| crystal | space group | functional | remark | enthalpy of mixing ΔH_mix from the P4/mmm end members MgSnF6 and CdSnF6 [meV/atom] |
|---|---|---|---|---|
| CdF12MgSn2 | I4/mmm, No. 139 | DFT (PBEsol) | doubtful: the cell and its end members may not have kept one structure | -4.301 |